Au$_2$Sr$_5$ in C2/c, #15 was studied in DFT (r2SCAN), where its Au 5d orbital occupancy per atom equals 9.9 and its normalized first moment of the occupied Au 5d projected density of states about E$_F$ equals -4.72 eV.
IrLa$_4$Se$_2$Te in P2/m, #10 was studied in r2SCAN+rVV10, where its Te 5s orbital occupancy per atom equals 1.5, its normalized first moment of the occupied Te 5s projected density of states about E$_F$ equals -11.96 eV, its Te 5p orbital occupancy per atom equals 4.3, its normalized first moment of the occupied Te 5p projected density of states about E$_F$ equals -3.71 eV, its Se 4p orbital occupancy per atom equals 4.5 and its normalized first moment of the occupied Se 4p projected density of states about E$_F$ equals -3.93 eV.
Within DFT (r2SCAN), Nb$_8$W in I4/mmm, #139 is found to have a Nb 4d orbital occupancy per atom of 4.2, a normalized first moment of the occupied Nb 4d projected density of states about E$_F$ of -1.70 eV, a W 5d orbital occupancy per atom of 4.9 and a normalized first moment of the occupied W 5d projected density of states about E$_F$ of -1.97 eV.
Heusler GaNbRu$_2$ was studied in DFT (r2SCAN), where its Ga 4p orbital occupancy per atom equals 2.2 and its normalized first moment of the occupied Ga 4p projected density of states about E$_F$ equals -4.10 eV.
IrSn$_2$Y$_2$ in C2/m, #12 was studied in DFT (r2SCAN), where its Y 4d orbital occupancy per atom equals 2.0, its normalized first moment of the occupied Y 4d projected density of states about E$_F$ equals -2.23 eV, its Ir 5d orbital occupancy per atom equals 8.1, its normalized first moment of the occupied Ir 5d projected density of states about E$_F$ equals -2.57 eV, its Sn 5s orbital occupancy per atom equals 1.3 and its normalized first moment of the occupied Sn 5s projected density of states about E$_F$ equals -7.89 eV.
Within DFT (r2SCAN), LaPd4Pt2 in I4/mmm is found to have a Pt 5d orbital occupancy per atom of 9.0 and a normalized first moment of the occupied Pt 5d projected density of states about E$_F$ of -3.02 eV.
ZnGaSn2 in P4/mmm was studied in DFT (r2SCAN), where its Sn 5s orbital occupancy per atom equals 1.6, its normalized first moment of the occupied Sn 5s projected density of states about E$_F$ equals -6.63 eV, its Sn 5p orbital occupancy per atom equals 2.5 and its normalized first moment of the occupied Sn 5p projected density of states about E$_F$ equals -3.58 eV.
Within DFT (r2SCAN), CuMg$_2$Ni in Fm-3m, #225 is found to have a Ni 3d orbital occupancy per atom of 9.1, a normalized first moment of the occupied Ni 3d projected density of states about E$_F$ of -1.46 eV, a Cu 3d orbital occupancy per atom of 9.9 and a normalized first moment of the occupied Cu 3d projected density of states about E$_F$ of -3.25 eV.
C16H14O7 in P-1 was studied in r2SCAN+rVV10, where its C 2p orbital occupancy per atom equals 2.5, its centroid of the occupied C 2p PDOS (E$_{VBM}$ = 0) equals -5.47 eV, its H 1s orbital occupancy per atom equals 0.7, its centroid of the occupied H 1s PDOS (E$_{VBM}$ = 0) equals -5.64 eV, its O 2p orbital occupancy per atom equals 4.3 and its centroid of the occupied O 2p PDOS (E$_{VBM}$ = 0) equals -4.50 eV.
AsLaOSe$_2$ in P4/nmm, #129 was studied in r2SCAN+rVV10, where its As 4p orbital occupancy per atom equals 2.4, its centroid of the occupied As 4p PDOS (E$_{VBM}$ = 0) equals -3.47 eV, its O 2p orbital occupancy per atom equals 4.6, its centroid of the occupied O 2p PDOS (E$_{VBM}$ = 0) equals -2.75 eV, its Se 4p orbital occupancy per atom equals 4.4 and its centroid of the occupied Se 4p PDOS (E$_{VBM}$ = 0) equals -2.10 eV.
Within r2SCAN+rVV10, C$_{12}$H$_{13}$N$_3$O in P-1, #2 is found to have a N 2p orbital occupancy per atom of 3.5 and a centroid of the occupied N 2p PDOS (E$_{VBM}$ = 0) of -5.20 eV.
Within DFT (r2SCAN), Mg$_3$ScZn$_4$ in I4/mmm, #139 is found to have a Sc 3d orbital occupancy per atom of 2.5, a normalized first moment of the occupied Sc 3d projected density of states about E$_F$ of -1.66 eV, a Zn 3d orbital occupancy per atom of 10 and a normalized first moment of the occupied Zn 3d projected density of states about E$_F$ of -7.57 eV.
Al$_2$CHf$_4$N in P-3m1, #164 was studied in DFT (r2SCAN), where its Hf 5d orbital occupancy per atom equals 2.9, its normalized first moment of the occupied Hf 5d projected density of states about E$_F$ equals -2.79 eV, its Al 3p orbital occupancy per atom equals 2.2, its normalized first moment of the occupied Al 3p projected density of states about E$_F$ equals -2.53 eV, its C 2p orbital occupancy per atom equals 3.3 and its normalized first moment of the occupied C 2p projected density of states about E$_F$ equals -3.42 eV.
Within DFT (r2SCAN), Se$_3$Ta$_2$ in P2$_1$/m, #11 is found to have a Ta 5d orbital occupancy per atom of 4.0, a normalized first moment of the occupied Ta 5d projected density of states about E$_F$ of -3.06 eV, a Se 4p orbital occupancy per atom of 4.4 and a normalized first moment of the occupied Se 4p projected density of states about E$_F$ of -4.23 eV.
Within DFT (r2SCAN), CaFe2O4-type BaEr$_2$O$_4$ is found to have a Ba 5p orbital occupancy per atom of 5.9, a centroid of the occupied Ba 5p PDOS (E$_{VBM}$ = 0) of -10.62 eV, an Er 5d orbital occupancy per atom of 1.3, a centroid of the occupied Er 5d PDOS (E$_{VBM}$ = 0) of -1.97 eV, an O 2p orbital occupancy per atom of 5.1 and a centroid of the occupied O 2p PDOS (E$_{VBM}$ = 0) of -1.36 eV.
Within DFT (r2SCAN), SrCa2Ni9 in R-3m is found to have a Ni 3d orbital occupancy per atom of 8.9 and a normalized first moment of the occupied Ni 3d projected density of states about E$_F$ of -1.75 eV.